Calculated properties

Task: estimate the optB88-vdW result for rhombohedral Al4C3 [R-3m].
Answer: calculated lowest direct bandgap 2.157 eV

Task: estimate the GGA-PBEsol result for MnAlSi [I4/mmm, tetragonal] (remark: without LO-TO splitting).
Answer: top zone-centre optical mode 469 cm⁻¹